formula; case; method; remark; energy of mixing from In4Ga2TeSe5 and Al4Ga2TeSe5 as such sheets [meV/atom]
AlIn7Ga4Te2Se10; sheet; GGA-PBE; doubtful: it includes the strain energy of another functional's geometry; -0.360